First-principles data

| compound | method | specific resistance [fΩ m²] |
|---|---|---|
| Σ13(510) grain boundary in Mo with S in hole 1 and its tight atom taken out | LDA (SIESTA, on a learned potential's structure, single-ζ) | 1.201 |